Simulation summary

We ran a calculation of the electrons' pair interaction (RPA screening on LDA's bands) on LaMgNi4 (space group F-43m) and found that its Fermi-surface-averaged screened Coulomb interaction μ is 0.49.